Calculations on a surface Ru atom (bonded to 9 Ru, and to N of the adsorbate; 0.1 Å above the adsorbate-free surface's top heavy atom; one of 2 alike) beside intact adsorbed Hf(NMe2)4 on bare Ru(0001) (coverage 0.99 per nm²) with RPBE ΔSCF on r2SCAN+rVV10 geometries (remark: its lab check passed, but had no case like this) yield a Ru 3d5/2 core-level binding energy relative to E$_F$ (calibrated against one experimental peak) of 279.79 eV and a Ru 3d5/2 core-level shift with respect to the substrate line of -0.21 eV.